Simulation summary

Crystal, Space group, Case, Functional, Remark, Energy relative to the ordered P3m1 structure [meV per atom]
Zr2CN, P-3m1, -, PBEsol, doubtful: it includes the strain energy of another functional's geometry, 15.61
N3 Nb1 Ti1 V1, P-6m2, P-6m2 order with 0% unlike pairs, WC, doubtful: it includes the strain energy of another functional's geometry, 8.411
ordered Sc0.5In0.5N, R-3m, -, PET-MAD-S 1.6 (machine-learned potential), -, 0.676
S2 Se4 Sn3, P-3m1, P-3m1 order with 17% unlike pairs, LDA, doubtful: it includes the strain energy of another functional's geometry, 0.167
Au1 Ga1 Sb2 Te5, P-3m1, P-3m1 order with 33% unlike pairs, PET-OMat-S (machine-learned potential), doubtful: it includes the strain energy of another functional's geometry, -0.392
Hf5S6Se4, P-3m1, P-3m1 order with 10% unlike pairs, PET-MAD-S 1.6+D3(BJ) (machine-learned potential), -, -0.163
TaNbC2, R-3m, -, RPBE, doubtful: it includes the strain energy of another functional's geometry, -2.051
InGaP2, Pmn21, Pm order with 50% unlike pairs, GFN1-xTB (tight binding), -, -10.08